* hexagonal boron nitride, complex of a boron-on-nitrogen antisite and a boron-on-nitrogen antisite, at the measured lattice, charge +1, spin 1/2, about Cs symmetry, nucleus: N with 3 B at 1.33 to 1.44 Å, 2.73 Å from the atom with the most spin: DFT-HSE06 a_iso(¹⁴N) 3.11 MHz, ¹⁴N anisotropic hyperfine constant b (A∥ = a + 2b) 5.20 MHz, ¹⁴N quadrupole coupling constant e²qQ/h -1.12 MHz, asymmetry parameter of the electric-field-gradient (EFG) tensor 0.54, net spin within the atom's Voronoi cell 0.093 electrons, s contribution to the site's PAW-sphere spin magnetisation 0.002 electrons
* aluminium nitride, complex of boron on the aluminum site and scandium on the aluminum site, charge -1, spin 1/2, about C1 symmetry, nucleus: N with 4 Al at 1.89 to 1.94 Å and 1 Sc at 2.86 Å, 2.86 Å from the atom with the most spin: DD-PBE0 on HSE06 geometries a_iso(¹⁴N) 22.8 MHz, ¹⁴N anisotropic hyperfine constant b (A∥ = a + 2b) 1.08 MHz, ¹⁴N quadrupole coupling constant e²qQ/h 0.56 MHz, net spin within the atom's Voronoi cell 0.042 electrons